Simulation summary

gas-phase reaction Ti(NMe2) → Ti + NMe2 / ωB97M-V//PBE0-D3(BJ) (remark: not checked against measurements; a ground state's spin is unsure) / bond dissociation enthalpy, ΔH_298: 263.2 kJ mol⁻¹ / free energy change ΔG for the reaction at 298 K, 1 bar: 223 kJ mol⁻¹ / free energy change ΔG for the reaction at 500 K, 1 bar: 196 kJ mol⁻¹ / free energy change ΔG for the reaction at 700 K, 1 bar: 169 kJ mol⁻¹
Cs (cesium) (space group P63/mmc), at the r2SCAN equilibrium geometry / PBEsol + Boltzmann transport with a constant mean free path (remark: the same calculation in r2SCAN missed its lab check) / apparent carrier conc. n_Hall at 295 K (from magnitude of avg. R_H): 1.11 ×10²² cm⁻³ / Hall mobility per nm of mean free path at 295 K: 1.73 cm²/Vs